Computed values

Formula  Space group  System  Theory  Remark  Result
gas-phase DEA reaction SOI₂ + e⁻ → SOI + I⁻  -  -  ωB97M-V//ωB97X-D3(BJ)  not checked against measurements  thermochemical threshold energy at 0 K -2.03 eV
(1̄11)-oriented monoclinic ZrO₂ after surface hydroxylation (4.5 × 10¹⁴ OH/cm² in bridging sites)  -  Hf atom (in C7H12HfNO; bonded to O, N and 5 C, and to 2 O of the surface) of the adsorbed product of the step O-Hf(C5H5)(NMe2)2* + H2O → O-Hf(C5H5)(NMe2)(OH)* + HNMe2 (earlier: HfCp(NMe2)3 binds at O-H and loses NMe2 as HNMe2), adsorbate coverage of 0.75 per nm²  PBEsol ΔSCF on r2SCAN+rVV10 geometries  not checked against measurements; the product may have lower forms; less sure for a transition metal in a compound  core-level Hf 4f7/2 binding-energy shift (relative to Hf bonded to 3 N and 5 C in gaseous HfCp(NMe2)3) 0.35 eV
near-interface O vacancy with N incorporated in an amorphous Al₂O₃/bixbyite In₂O₃(001) stack  -  0.0 Å deep in bixbyite-phase In₂O₃, relative to interface 1  HSE06 hybrid DFT  one site in one model; includes a wider rearrangement of the stack; not checked against measurements  binding energy (positive if bound) relative to a free N atom (charge +2 before and after) 2.74 eV; binding energy (positive if bound) relative to a free N atom (charge +1 before and after) 3.55 eV; binding energy (positive if bound) relative to a free N atom (Fermi level at the VBM of bixbyite In2O3) 4.19 eV; binding energy (positive if bound) relative to a free N atom (Fermi level at mid-gap of bixbyite In2O3) 2.89 eV
low-density a-InGaZnO₄ (ρ = 5.53 g/cm³)  -  In atom (bonded to 5 O and 1 H; to 5 O without the defect; 1.94 Å from the defect) at interstitial H (charge -1; as H on metal; nearest metals Zn at 1.8 Å, In at 1.9 Å, Zn at 2.5 Å, Ga at 2.8 Å and In at 3.1 Å)  HSE06 on r2SCAN geometries  such values missed their lab check, which had only other elements; a learned potential made the glass; usually not the lowest form at this charge  quadrupole coupling C_Q of ¹¹⁵In -197 MHz
gaseous BiI2  -  name: bismuth diiodide  ωB97M-V//ωB97X-D3(BJ)  not checked against measurements  vertical ionization energy 7.81 eV; adiabatic ionization energy 7.84 eV; adiabatic electron affinity 2.58 eV
gaseous TaCl  -  -  ωB97M-V//PBE0-D3(BJ)  spin-orbit coupling is treated only roughly; a ground state's spin is unsure; the program warned about an electronic state  energy of the quintet relative to the triplet 23.8 kJ/mol; energy of the broken-symmetry singlet relative to the triplet 32.2 kJ/mol
AlHCl adsorbed on the Ru(0001) surface  -  -  r2SCAN+rVV10//rev-vdW-DF2  the same calculation in rev-vdW-DF2 missed its lab check  formation energy (against Al(s) and HCl(g)) -3.48 eV
Al3Sc  Pm-3m  neutral Al vacancy, rich limits set by the pure elements or spontaneous vacancies, ignoring other compounds  RPBE on r2SCAN geometries  not checked against measurements  formation energy (Al-rich) 1.35 eV; formation energy (Sc-rich) 0.76 eV
magnesium- and hafnium-codoped wurtzite AlN, with 16.7% and 16.7% of cation sites occupied, respectively  -  (0001) film, +2% epitaxial strain, one Al₃₂Mg₈Hf₈N₄₈ SQS supercell  HSE06 on r2SCAN+rVV10 geometries  this method missed its lab check  calculated band gap (counting any defect levels) 3.29 eV
second transition state in the aqueous oxidation of the Si-Ge bond of SiH2(OH)-Ge(SiH3)3 (a cluster model of SiGe) by HO2⁻  -  3 further explicit waters, etchant at 1 mol/L, multistep oxidation; at this point: Ge-O forms, Si-Ge breaks, O-O breaks and H transfer  B3LYP-D4/C-PCM  -  Si-Ge distance (bond to the leaving group) 2.654 Å; magnitude of the imaginary frequency 373 cm-1
CF/α-Al₂O₃(0001) adsorption system, fluorinated surface with 15.3 bridging fluorine atoms/nm²  -  coverage 0.73 per nm², reacted: CF2 (with F from the surface, on Al)  rev-vdW-DF2//r2SCAN+rVV10  not checked against measurements; other products may be lower  reactive adsorption energy from the gas (negative if exothermic) -0.23 eV
tungsten silicide  -  (2 2 -1) surface, C11b structure, unreconstructed, vicinal to (110), third lowest-energy edge termination in PBEsol at midway chemical potentials, whose least coordinated atom is W with 5 neighbours, with 1 fewer Si atom per period than the crystal and its terraces would have  r2SCAN+rVV10 on rescaled PBEsol geometries  not checked against measurements  surface energy (chemical potentials midway between the pure elements' limits) 3.08 J/m2
complexation reaction [Zr(OH)₄(H₂O)₂] + C₂H₈O₇P₂ ⇌ [Zr(C₂H₅O₇P₂)(OH)(H₂O)₄] + H₂O in aqueous medium  -  ligand, in any protonation state: 1-hydroxyethane-1,1-diphosphonate  LC-ωPBE-D3(BJ)/SMD//B3LYP-D4 with no outer waters  not checked against measurements, and ωB97M-V/SMD's mean absolute error on binding constants is 8.1 log units  log10 of the equilibrium constant at 25 °C 19.4
the reaction SiCl3I* → SiCl3* + I* on Si-terminated tetragonal MoSi2(112)  -  -  optB88-vdW//rev-vdW-DF2  not checked against measurements  reaction energy (each species adsorbed separately) -1.60 eV
SiGe (F-43m) with Sn on 3.7% of the Ge sites (8.7×10²⁰ cm⁻³)  -  ordered alloy, periodic array of neutral dopants, at the undoped r2SCAN lattice, no spin-orbit coupling  r2SCAN meta-GGA  not checked against measurements  band velocity relative to the undoped band's (corrected for the array's band folding, conduction band, at the level that one electron per dopant would reach) 1; spectral weight kept by the unfolded band (conduction band, at the level that one electron per dopant would reach) 99 %; share of the band on Sn (conduction band, at the level that one electron per dopant would reach) 2.0 %; share of the band on the replaced atom before doping (conduction band, at the level that one electron per dopant would reach) 2.0 %
4H-SiC  P63mc  interstitial O, in the lowest form on its migration path  DFT (PBEsol)  unreliable, as a carrier is only weakly bound; not checked against measurements  lowest principal value of the elastic dipole (positive if it expands the crystal) (charge -2, Fermi level at the valence band top) 9.9 eV; middle principal value of the elastic dipole (positive if it expands the crystal) (charge -2, Fermi level at the valence band top) 9.9 eV; highest principal value of the elastic dipole (positive if it expands the crystal) (charge -2, Fermi level at the valence band top) 21.4 eV
Ba₅Al₅Sn  P6̄m2, hexagonal  after r2SCAN structural relaxation  r2SCAN meta-GGA  -  product ρλ of resistivity and mean free path (constant mean free path, along a) 44.6 ×10⁻¹⁶ Ω m²; product ρλ of resistivity and mean free path (constant mean free path, along c) 52.9 ×10⁻¹⁶ Ω m²; product ρλ of resistivity and mean free path (constant mean free path, from the conductivity's mean over directions) 47.1 ×10⁻¹⁶ Ω m²
regular Al-O bond near the interface of Al2O3 on Ge(001)  -  0.9 Å into the amorphous Al2O3 from interface 1, the upper (001) face of Ge against Al2O3, total charge 0, reaction: Al-O + H2 → Al-H + H-O  r2SCAN+rVV10 + transition-state theory with a kT/h prefactor  one path at one site in one model; not checked against measurements  log10 of the zero-point-corrected forward rate per second (at 125 °C) -17.1; log10 of the zero-point-corrected forward rate per second (at 400 °C) -4.6
gaseous VCl3(NMe2)  -  name: trichloro(dimethylamido)vanadium  B2GP-PLYP-D3(BJ)//ωB97X-D3(BJ)  not checked against measurements; the double hybrid and the other functionals disagree; spin-contaminated  adiabatic ionization energy 6.67 eV
ZrO₂:Sn (Pca2₁, Sn on 25% of cation sites)  -  cell relaxed to zero stress, single Zr₂₄Sn₈O₆₄ SQS, all units switched together through Pbcm, oxygen penetrating the cation planes  DFT (PBEsol)  the same calculation in r2SCAN+rVV10 missed its lab check; real films switch at far lower fields  intrinsic coercive field from the path's steepest slope (forward) 13.6 MV/cm; intrinsic coercive field from the path's steepest slope (backward) 13.6 MV/cm
rutile TiO2 with 1 Al for Ti and 1 F for O in 8 formula units  -  lowest arrangement found, (110) film at -2% biaxial strain, space group Cm, the ideal rutile cell's axes a ≤ b  PBEsol on r2SCAN+rVV10 geometries  not checked against measurements  mean Born effective charge of O along a -2.77 e; mean Born effective charge of O along b -2.77 e; mean Born effective charge of O along c -3.30 e; mean Born effective charge of F along a -1.52 e; mean Born effective charge of F along b -1.52 e; mean Born effective charge of F along c -1.68 e
CH₃C(CH₃)N* + O* → CH₃C(CH₂)N* + OH* step on the (0001) surface of Co  -  -  RPBE//rev-vdW-DF2  -  activation barrier from the separately adsorbed reactants 1.04 eV
reaction CoCp(CO)2(g) + 4 SiH2I2(g) → CoSi2(s) + CpH(g) + 2 SiI4(g) + 2 CO(g) + 7/2 H2(g)  -  -  optB88-vdW//rev-vdW-DF2  this method missed its lab check, putting depositions too far uphill  electronic reaction energy 0.19 eV; reaction free energy with each gas at 1 bar (200 °C) -1.65 eV; reaction free energy with each gas at 1 bar (300 °C) -2.00 eV; reaction free energy with each gas at 1 bar (400 °C) -2.35 eV
gaseous SnMe2F2  -  name: difluorodimethyltin  ωB97M-V//ωB97X-D3(BJ)  -  Sn 5p share of the extra electron's orbital in the relaxed anion 43 %; Sn 5s share of the extra electron's orbital in the relaxed anion 24 %; F 2p share of the extra electron's orbital in the relaxed anion 15 %; C 2p share of the extra electron's orbital in the relaxed anion 8 %; share of the extra electron's orbital in the relaxed anion that lies outside the free atoms' occupied shells 4 %; root-mean-square radius of the extra electron's orbital in the relaxed anion 1.9 Å
pristine (001) facet of C54-type TiSi₂  -  C atom (in C4H10Ga; bonded to 3 H and C; one of 2 alike) of reacted GaEt3 (split into C4H10Ga (on Si and Ti) and C2H5 (on Si and Ti)), adsorbate coverage of 0.64 per nm²  r2SCAN ΔSCF on r2SCAN+rVV10 geometries  not checked against measurements; the thin slab distorts; the surface is metastable, as it has a lower form; other products may be lower  core-level C 1s binding-energy shift (relative to C bonded to 3 H and C in gaseous GaEt3, after adding the adsorbate-free surface's work function) -1.27 eV; initial-state part of the C 1s shift (relative to C bonded to 3 H and C in gaseous GaEt3, after adding the adsorbate-free surface's work function) 0.61 eV; final-state (screening) part of the C 1s shift (relative to C bonded to 3 H and C in gaseous GaEt3, after adding the adsorbate-free surface's work function) -1.88 eV
H₂O⁺ + In + 2e⁻ fragmentation channel of gas-phase In(OH₂) under electron ionization  -  -  CCSD(T)//ωB97X-D3(BJ)  not checked against measurements  thermochemical threshold energy at 0 K 12.65 eV
amorphous In-Zn oxide (In:Zn = 1:1)  -  O atom (bonded to 3 In and 1 Zn; 3.29 Å from the defect) at interstitial H (charge -1; as a hydroxyl; nearest metals Zn at 2.5 Å, Zn at 2.6 Å, Zn at 2.7 Å, In at 2.8 Å and Zn at 3.0 Å)  r2SCAN meta-GGA  not checked against measurements; a learned potential made the glass; it may ionize in a larger cell; metals trap two of the electrons, and in HSE06 such forms are almost never as stable as charge +1; includes a lasting rearrangement of the glass; without the cell's charged background, about 0.2 eV higher per unit of positive charge; with the core hole its sign may differ  initial-state O 1s binding-energy shift (relative to its element's mean in the defect-free film) 0.18 eV; initial-state O 1s binding-energy shift (relative to the same atom without the defect) 0.23 eV
Cl/RhSi(011) with Si termination (MnP-type, b < a < c setting)  -  lateral cell area: 1.58 nm²  r2SCAN+rVV10//rev-vdW-DF2  not checked against measurements  mean formation energy per adsorbate (0.6 per nm², against Cl2(g)) -2.42 eV; mean formation energy per adsorbate (2.5 per nm², against Cl2(g)) -2.40 eV; mean formation energy per adsorbate (3.8 per nm², against Cl2(g)) -2.35 eV; mean formation energy per adsorbate (5.1 per nm², against Cl2(g)) -2.32 eV; mean formation energy per adsorbate (6.3 per nm², against Cl2(g)) -2.18 eV; mean formation energy per adsorbate (7.6 per nm², against Cl2(g)) -2.10 eV
aluminium nitride  P6₃mc, hexagonal  recoiling N atom, wurtzite, PKA bonded to 4 Al, 192-atom supercell at 0 K, recoil direction [0.45 -1 0.55 0.56], 32° from the direction to a bonded neighbor, impact parameter 1.0 Å with the Al atom 1.6 Å ahead, single trajectory at a PKA energy of 22.6 eV  r2SCAN molecular dynamics  -  distance of the struck atom from its site (at 293.5 fs) 3.73 Å
bare Mo(110) slab  -  surface Mo atom (bonded to H and 10 Mo, and to 2 B of the adsorbate; level with the adsorbate-free surface's top heavy atom) beside reacted B2H6 (split into B2H5 (on Mo) and H (on Mo)), adsorbate coverage of 0.89 per nm²  PBEsol ΔSCF on r2SCAN+rVV10 geometries  its lab check passed, but had no case like this; other products may be lower  core-level Mo 3d5/2 binding energy (from the Fermi level, calibrated to one measured line) 227.66 eV; core-level Mo 3d5/2 binding-energy shift (relative to the substrate's own line) -0.24 eV
Cu₂O(111) at zero adsorbate coverage  -  reaction Cu* + WCl6(g) → [1 W in Cu's place, with 5 Cl adsorbed]* + CuCl(g) at a top Cu atom (originally bonded to 1 O), A = 1.24 nm² per surface cell  HSE06-D3(BJ)//r2SCAN+rVV10  not checked against measurements; a state may be metastable; its electronic state is in doubt; the new atom lies far from the old one's site  reaction energy of the conversion -4.39 eV
BSG oxide with a 4:15 B-to-Si atomic ratio (simulation cell Si₃₀B₈O₇₂)  -  reaction B-O + HF → B-F + H-O of one molecule with one B-O bond, one scissile bond (1.37 Å, chosen for a low TS), attacked B center bound to 3 O, leaving-group O to 1 B and 1 Si at 124° to the scissile bond  PBE0-D3(BJ) on r2SCAN+rVV10 geometries  the same calculation in r2SCAN+rVV10 missed its lab check on reaction energies; the glass is a bond-switching model  reaction energy (from the free gas and the empty glass, negative if favourable) -0.66 eV